Calculated properties

Within HSE06 hybrid DFT, Cd$_{3}$BeTe$_{3}$S in Cm (on the lattice of BeZn3Te3S) is found to have a calculated minimum vertical band gap of 2.158 eV.